Calculated properties

SOGGA gives ordered PbSi0.25Ge0.75 in #25 (remark: doubtful: it relaxed to a cell whose proportions differ from the given one's by over 8%) a N(E) within ~0.2 eV of EF of 0.439 states/eV per atom.